DFT results

crystal; system; theory; remark; energy of the same dissociation (from the separated reactants to its lowest product found, which may be bonded otherwise than in the equation) [eV]
uncovered (101̄0) surface of beta-phase Si₃N₄; etch step HCl(g) → Cl (on 1 Si) + H (on 1 N) (HCl splitting its H-Cl bond, starting over Si and N), periodic slab with a lateral area of 1.32 nm²; RPBE//r2SCAN+rVV10; "not checked against measurements; other bonds change too"; -3.65